DFT results

Formula & Space group & System & Theory & Result & measured \\
\hline
CoNa2O3 & C2/m, no. 12 & - & r2SCAN & density ρ 4.24 g/cm^3; energy above the convex hull of competing phases 5 meV atom⁻¹; cohesive energy 4.03 eV per atom & - \\
BiMg2AlO6 & R3 & - & r2SCAN & density ρ 5.90 g/cm^3; energy above the convex hull of competing phases 25 meV atom⁻¹; cohesive energy 4.98 eV per atom & - \\
Au$_2$InPa$_2$ & P4/mbm, No. 127 & - & r2SCAN & density ρ 13.28 g/cm^3; energy above the convex hull of competing phases 81 meV atom⁻¹; cohesive energy 4.74 eV per atom; density of states at the Fermi energy 0.95 per eV per atom & - \\
CrCsS$_4$Sn & Pm, No. 6 & - & r2SCAN+rVV10 & density ρ 3.84 g/cm^3; energy above the convex hull of competing phases -16 meV atom⁻¹; cohesive energy 3.92 eV per atom & - \\
GeRuU & Pnma, No. 62 & - & r2SCAN & density ρ 12.14 g/cm^3; energy above the convex hull of competing phases 16 meV atom⁻¹; cohesive energy 5.75 eV per atom; density of states at the Fermi energy 0.85 per eV per atom & - \\
CCl$_2$Mg$_2$N$_2$ & C2/m, No. 12 & treated as non-magnetic & r2SCAN & density ρ 2.54 g/cm^3; cohesive energy 4.59 eV per atom & - \\
Sr2Ag17 & R-3m & - & r2SCAN & density ρ 8.77 g/cm^3; energy above the convex hull of competing phases 6 meV atom⁻¹; cohesive energy 2.86 eV per atom; density of states at the Fermi energy 0.25 per eV per atom & - \\
Nb$_2$S$_2$Ta$_3$ & I4/mmm, No. 139 & - & r2SCAN & density ρ 10.82 g/cm^3; cohesive energy 6.76 eV per atom; density of states at the Fermi energy 0.442 per eV per atom & - \\
SnS & R-3m & - & r2SCAN+rVV10 & density ρ 4.78 g/cm^3; energy above the convex hull of competing phases 102 meV atom⁻¹; cohesive energy 3.69 eV per atom & SnS (Pnma): density 5.08 g/cm³ (288 to 298 K), cohesive energy 682 kJ/mol, or 3.53 eV per atom (heats of formation) \\
ordered K$_{0.25}$Li$_{0.75}$Br & Pmn2$_1$, No. 31 & - & r2SCAN & density ρ 2.68 g/cm^3; energy above the convex hull of competing phases 40 meV atom⁻¹; cohesive energy 3.13 eV per atom & - \\
NNa$_3$O$_3$ & Amm2, No. 38 & - & r2SCAN & density ρ 2.34 g/cm^3; energy above the convex hull of competing phases 55 meV atom⁻¹; cohesive energy 3.45 eV per atom & NNa3O3 (anti-perovskite type, Pm-3m): density 2.2 g/cm³ (measured density) \\
ordered Ga$_{0.5}$Al$_{0.5}$Te & Pna2$_1$, No. 33 & - & r2SCAN & density ρ 4.43 g/cm^3; energy above the convex hull of competing phases 156 meV atom⁻¹; cohesive energy 3.05 eV per atom & - \\
strontium monogermanide & Pnma, No. 62 & - & r2SCAN & density ρ 4.65 g/cm^3; energy above the convex hull of competing phases 13 meV atom⁻¹; cohesive energy 3.54 eV per atom; density of states at the Fermi energy 0.23 per eV per atom & - \\
AlB$_4$H$_{16}$Li & I$\bar{4}$, No. 82 & - & r2SCAN+rVV10 & density ρ 0.80 g/cm^3; energy above the convex hull of competing phases 6 meV atom⁻¹; cohesive energy 3.26 eV per atom & - \\
As$_2$KRh$_2$ & I4/mmm, No. 139 & - & r2SCAN & density ρ 6.11 g/cm^3; cohesive energy 4.20 eV per atom; density of states at the Fermi energy 0.292 per eV per atom & - \\
clinopyroxene CaGe$_2$MnO$_6$ & - & - & r2SCAN+U & density ρ 4.49 g/cm^3; energy above the convex hull of competing phases -15 meV atom⁻¹ & - \\